Crystal; Space group; Case; Theory; Result
TiSi2-type TiGe2; -; -1% biaxial strain in the (001) plane; PBEsol; lowest optical phonon at the zone centre (negative if imaginary) 98.95 cm⁻¹
LuNbO4; F-43m; -; BEEF-vdW; lowest optical phonon at the zone centre (negative if imaginary) 49.08 cm⁻¹
orthorhombic TaNbMo; Imma; -; PBEsol; "lowest optical phonon at the zone centre (negative if imaginary) 125.8 cm⁻¹; electron-phonon coupling constant λ 0.315; electrons' mean free path at 300 K 8.780 nm"
tetragonal ordered Hf0.5Zr0.5TaSi; I4mm; -; r2SCAN; lowest optical phonon at the zone centre (negative if imaginary) 110.7 cm⁻¹